Crystal; Symmetry; Functional; Nearest neighbours (Ti–S) [Å]; Nearest neighbours (Rh–S) [Å]
RhTi6S12; C2/m; DFT (r2SCAN); 2.39; 2.43